| compound | functional | C–C separation in the transition state of the bond undergoing scission [Å] | TS imaginary mode frequency with a frozen slab (absolute value) [cm-1] | Bader charge on the adsorbate in the transition state (net) [e] | ΔE$_{ZPE}$‡ for the forward reaction [eV] |
|---|---|---|---|---|---|
| surface reaction CCCHC(O)CO_ads → CCCHCO_ads + CO_ads over Rh(100) | rev-vdW-DF2 | 1.79 | 393 | -0.91 | -0.05 |
| surface reaction CHCHCCHC_ads → CHCCHC_ads + CH_ads over Ir(100) | rev-vdW-DF2 | 2.03 | 384 | -0.76 | -0.09 |